LiCu₂AlS₄ (I-4) by DFT-r2SCAN → computed electronic band gap 0.00 eV
ScAl3(BO3)4 (R32) by r2SCAN+rVV10 → computed electronic band gap 4.41 eV